Calculated properties

compound	symmetry	functional	result
Sc2Te3	Fddd	r2SCAN+rVV10	mean Bader basin volume (Sc) 11.7 Å³; mean Bader basin volume (Te) 41.7 Å³
CdLiK2Cl5	Cmc2_1	r2SCAN+rVV10	mean Bader basin volume (K) 20.5 Å³; mean Bader basin volume (Li) 3.6 Å³; mean Bader basin volume (Cd) 16.1 Å³; mean Bader basin volume (Cl) 32.8 Å³
Bi2La4N	I4/mmm	r2SCAN+rVV10	mean Bader basin volume (La) 25.3 Å³; mean Bader basin volume (Bi) 47.4 Å³; mean Bader basin volume (N) 15.1 Å³
SrIn2GeSi	P3m1	DFT-r2SCAN	mean Bader basin volume (Sr) 20.3 Å³; mean Bader basin volume (In) 24.9 Å³; mean Bader basin volume (Ge) 31.3 Å³; mean Bader basin volume (Si) 30.7 Å³
HfMgNa2O4	P2/m	DFT-r2SCAN	mean Bader basin volume (Na) 7.8 Å³; mean Bader basin volume (Mg) 4.8 Å³; mean Bader basin volume (Hf) 9.9 Å³; mean Bader basin volume (O) 15.4 Å³
SrBa3O4	Cmmm	DFT-r2SCAN	mean Bader basin volume (Ba) 24.4 Å³; mean Bader basin volume (Sr) 18.2 Å³; mean Bader basin volume (O) 17.6 Å³
C5H4OS3	P2_1/c	r2SCAN+rVV10	mean Bader basin volume (C) 8.8 Å³; mean Bader basin volume (H) 5.6 Å³; mean Bader basin volume (O) 17.8 Å³; mean Bader basin volume (S) 24.1 Å³
PdPt6Ag	Amm2	DFT-r2SCAN	mean Bader basin volume (Pd) 14.2 Å³; mean Bader basin volume (Pt) 16.0 Å³; mean Bader basin volume (Ag) 13.6 Å³
CoP2O6	C2/c	r2SCAN+U	mean Bader basin volume (Co) 9.3 Å³; mean Bader basin volume (P) 2.8 Å³; mean Bader basin volume (O) 14.5 Å³
In2Rh3Se2	R-3m	DFT-r2SCAN	mean Bader basin volume (Rh) 17.5 Å³; mean Bader basin volume (In) 18.0 Å³; mean Bader basin volume (Se) 21.4 Å³
BiNiLa3	Pnma	r2SCAN+rVV10	mean Bader basin volume (La) 26.7 Å³; mean Bader basin volume (Ni) 28.2 Å³; mean Bader basin volume (Bi) 44.1 Å³
GaNiHfLi	F-43m	DFT-r2SCAN	mean Bader basin volume (Li) 3.0 Å³; mean Bader basin volume (Hf) 15.2 Å³; mean Bader basin volume (Ni) 18.0 Å³; mean Bader basin volume (Ga) 18.8 Å³
KYb(SO4)2	P-1	DFT-r2SCAN	mean Bader basin volume (K) 19.4 Å³; mean Bader basin volume (Yb) 12.0 Å³; mean Bader basin volume (S) 3.3 Å³; mean Bader basin volume (O) 14.8 Å³
Bi2PdBa	Cmmm	r2SCAN+rVV10	mean Bader basin volume (Ba) 28.3 Å³; mean Bader basin volume (Pd) 24.6 Å³; mean Bader basin volume (Bi) 34.7 Å³
C8H10CdClN5O2S2	P2_1	r2SCAN+rVV10	mean Bader basin volume (Cd) 15.3 Å³; mean Bader basin volume (C) 8.5 Å³; mean Bader basin volume (O) 16.1 Å³; mean Bader basin volume (N) 14.6 Å³; mean Bader basin volume (H) 4.3 Å³; mean Bader basin volume (S) 24.1 Å³
IrAlSi	Amm2	DFT-r2SCAN	mean Bader basin volume (Ir) 26.0 Å³; mean Bader basin volume (Al) 5.5 Å³; mean Bader basin volume (Si) 11.9 Å³
Cu2CaBaAs2	P-3m1	DFT-r2SCAN	mean Bader basin volume (Ba) 26.6 Å³; mean Bader basin volume (Ca) 13.6 Å³; mean Bader basin volume (Cu) 17.7 Å³; mean Bader basin volume (As) 29.1 Å³
LiFeSeO4Cl	P2_1/m	r2SCAN+U	mean Bader basin volume (Li) 3.3 Å³; mean Bader basin volume (Fe) 10.1 Å³; mean Bader basin volume (Se) 8.1 Å³; mean Bader basin volume (Cl) 28.8 Å³; mean Bader basin volume (O) 15.9 Å³
BiTeI	P63mc	r2SCAN+rVV10	mean Bader basin volume (Bi) 26.6 Å³; mean Bader basin volume (Te) 43.0 Å³; mean Bader basin volume (I) 45.8 Å³
KC6OF5·2H2O	C2/c	r2SCAN+rVV10	mean Bader basin volume (K) 19.7 Å³; mean Bader basin volume (H) 1.8 Å³; mean Bader basin volume (C) 7.7 Å³; mean Bader basin volume (O) 18.0 Å³; mean Bader basin volume (F) 15.7 Å³
Y6GeP2S3	C2/m	DFT-r2SCAN	mean Bader basin volume (Y) 15.3 Å³; mean Bader basin volume (Ge) 32.4 Å³; mean Bader basin volume (P) 30.3 Å³; mean Bader basin volume (S) 28.6 Å³
Y3NiPt8	Cm	DFT-r2SCAN	mean Bader basin volume (Y) 14.4 Å³; mean Bader basin volume (Ni) 14.9 Å³; mean Bader basin volume (Pt) 19.9 Å³
Na2AgYF6	P21/c	DFT-r2SCAN	mean Bader basin volume (Na) 8.5 Å³; mean Bader basin volume (Ag) 22.0 Å³; mean Bader basin volume (Y) 12.4 Å³; mean Bader basin volume (F) 16.5 Å³
Sm2O2CN2	P-3m1	DFT-r2SCAN	mean Bader basin volume (Sm) 16.0 Å³; mean Bader basin volume (C) 7.9 Å³; mean Bader basin volume (O) 14.1 Å³; mean Bader basin volume (N) 18.5 Å³